Simulation summary

Q: What does r2SCAN give for ScInN2 (P4/nmm)?
A: The elastic Debye temperature is 637.8 K.

Q: What does PBEsol give for ordered In0.5Ga0.25Al0.25Sb (Pmm2, orthorhombic)?
A: The elastic Debye temperature is 219.4 K.

Task: estimate the PBEsol result for Ga3AgP2Se2 (P-4m2, tetragonal).
Answer: elastic Debye temperature 290.9 K

Task: estimate the MACE-MPA-0 (machine-learned potential) result for Pd2NiPt6Co3 (P-1, triclinic).
Answer: elastic Debye temperature 323.4 K

Q: What does PBEsol give for Cs3KRb2Au3Br3 (Cm)?
A: The elastic Debye temperature is 102.7 K.

Q: What does PBEsol give for BeSr2As2 (Cmc2_1, orthorhombic)?
A: The elastic Debye temperature is 276.9 K.

Task: estimate the PBEsol result for Zn3Cd2MgTe6 (P3m1, trigonal).
Answer: elastic Debye temperature 188.2 K

Task: estimate the r2SCAN result for HfSnO3 (R3m, rhombohedral).
Answer: elastic Debye temperature 373.7 K

Q: What does PBEsol give for Ba2HfPtO6 (Fm-3m)?
A: The elastic Debye temperature is 457.1 K.

Q: What does HISS give for In2SbTe (P4/mmm)?
A: The elastic Debye temperature is 221.9 K.

Q: What does PBEsol give for ordered HfGe0.5Si0.5O4 (C2/m, monoclinic)?
A: The elastic Debye temperature is 607.3 K.

Q: What does HISS give for TiHf2Ag (P4/mmm, tetragonal)?
A: The elastic Debye temperature is 299.9 K.

Q: What does PBEsol give for AuRb2Br (Cmcm, orthorhombic)?
A: The elastic Debye temperature is 118.9 K.

Q: What does PBEsol give for Ge3Pb2C3 (Fmm2, orthorhombic)?
A: The elastic Debye temperature is 347.2 K.

Q: What does PBEsol give for ordered Sc0.5Al0.25Ga0.25N (R3m, rhombohedral)?
A: The elastic Debye temperature is 816.2 K.

Q: What does PBEsol give for ordered Ge0.125Si0.875 (R3, rhombohedral)?
A: The elastic Debye temperature is 551.5 K.